Computed values

Calculations on threefold vacancy beside Zr and Sc in HfO2 at Δμ(O) = −2 eV with VASP (HSE06 single points, Freysoldt) yield a depth of the first electron of 1.74 eV, a relaxation energy of the first electron of 1.20 eV and a binding energy of 0.963 eV.